First-principles data

When the aqueous equilibrium [BaF(H2O)7]⁺ ⇌ [BaF(OH)(H2O)6] + H⁺ is calculated with PBE0-D3(BJ)/SMD//B3LYP-D4 with 12 explicit outer waters (remark: the same calculation in ωB97M-V/SMD missed its lab check; the method's mean absolute error on like measurements is 2.2 log units), the acid ionization constant (pK_a) at 25 °C is 13.2.
We ran ωB97M-V/C-PCM//B3LYP-D4 with no outer waters and a literature proton hydration energy on [YF2(H2O)6]⁺ = [YF2(OH)(H2O)4] + H2O + H⁺ (aqueous) (remark: the same calculation in ωB97M-V/SMD missed its lab check) and found that its acid ionization constant (pK_a) at 25 °C is 9.0.